Simulation summary

Compound, Symmetry, Case, Functional, Remark, Surface energy σ [J/m^2], experiment
CoAg, P-6m2, "(11-20) surface plane, 8.0 Å film", WC, doubtful: it includes the strain energy of another functional's geometry, 1.3, -
AlCu, C2/m, "(100) surface, 7.6 Å film", EAM (force field), -, 1.4, -
alpha-ZrSi, -, "(001) surface plane, 5.3 Å film", DFT-LDA, doubtful: it includes the strain energy of another functional's geometry, 2.6, -
HfVO4, Cmmm, "(010) surface, 6.6 Å film", GGA-PBEsol, -, 0.5, -
rock-salt SnSb, -, "(001) surface plane, 9.1 Å film", SevenNet-l3i5 (machine-learned potential), -, 0.3, -
TiNiCuZn, P4mm, "(110) surface, 6.5 Å film", GGA-PBEsol, doubtful: it includes the strain energy of another functional's geometry, 1.7, -
Mo, -, "(001) surface plane, 9.4 Å film", EAM (force field), -, 2.5, "Mo (bcc, Im-3m): mean surface energy = 2.2 J/m²"
LiGaS2, I-42d, "(110) surface plane, 8.0 Å film", SevenNet-0 (machine-learned potential), -, 0.5, -
RhPtAl2, P4/mmm, "(110) surface plane, 11.0 Å film", PET-OMAD-S (machine-learned potential), -, 1.3, -
ThOs2Si2, I4/mmm, "(100) surface plane, 8.4 Å film", GGA-PBEsol, -, 2.5, -
Al4PAs2Sb, P3m1, "(11-20) surface plane, 6.1 Å film", GGA-PBE, -, 0.6, -
Ta2TiVC4, C2/m, "(010) surface, 6.1 Å film", PET-OMAD-S (machine-learned potential), -, 3.6, -
NiCu, P4/nmm, "(110) surface, 7.0 Å film", MEAM (force field), -, 1.6, -
Au, -, "(001) surface plane, 4.1 Å film", GGA-PBE, doubtful: it includes the strain energy of another functional's geometry, 1.3, "Au (fcc, Fm-3m): mean surface energy = 1.4 J/m² (solid surface tension)"
chalcopyrite CuInSe2, -, "(110) surface plane, 4.1 Å film", MACE-MPA-0 (machine-learned potential), -, 0.3, -
GaAlAs2, Pmc21, "(010) surface plane, 13.8 Å film", GGA-PBE, doubtful: it includes the strain energy of another functional's geometry, 0.6, -
GaAlO3, R3c, "(11-20) surface plane, 7.4 Å film", PBEsol+D3, doubtful: it includes the strain energy of another functional's geometry, 2.2, -
NbVO5, Pmn21, "(100) surface plane, 3.7 Å film", PET-MAD-S 1.6+D3(BJ) (machine-learned potential), -, 0.7, -
SiTe2, I-42d, "(110) surface plane, 20.0 Å film", GGA-PBE, doubtful: it includes the strain energy of another functional's geometry, 0.4, -
TaSiC2, R3m, "(11-20) surface plane, 8.0 Å film", rev-vdW-DF2, doubtful: it includes the strain energy of another functional's geometry, 2.1, -
SnC, Pnnm, "(001) surface plane, 7.1 Å film", PW91, doubtful: it includes the strain energy of another functional's geometry, 0.4, -
BaPtSi3, I4mm, "(100) surface plane, 4.4 Å film", PET-OMAD-S (machine-learned potential), -, 0.8, -
YPtGa, P-62m, "(10-10) surface, 18.9 Å film", r²SCAN, -, 1.6, -
Li2Pt3B, P4332, "(001) surface plane, 8.4 Å film", r2SCAN+rVV10, doubtful: it includes the strain energy of another functional's geometry, 1.8, -
TiMoC, P3m1, "(11-20) surface plane, 6.0 Å film", RPBE, doubtful: it includes the strain energy of another functional's geometry, 2.9, -
GaInAsSb, P3m1, "(11-20) surface plane, 8.6 Å film", PET-OMat-S (machine-learned potential), -, 0.4, -
TaNbAl6, C2/m, "(010) surface plane, 3.8 Å film", r²SCAN, doubtful: it includes the strain energy of another functional's geometry, 2.2, -
BaAl4, I4/mmm, "(100) surface plane, 13.6 Å film", GGA-PBEsol, -, 0.9, -
CuSe2, Pnnm, "(100) surface plane, 5.0 Å film", PET-OMat-S (machine-learned potential), -, 0.4, -
AuIn2Sn2, Fmm2, "(010) surface plane, 9.7 Å film", GGA-PBE, doubtful: it includes the strain energy of another functional's geometry, 0.3, -
zinc-blende CdSe, F-43m, "(110) surface, 10.8 Å film", GGA-PBE, doubtful: it includes the strain energy of another functional's geometry, 0.3, -
IrCu, R-3m, "(11-20) surface plane, 5.3 Å film", PET-OMAD-S (machine-learned potential), -, 2.7, -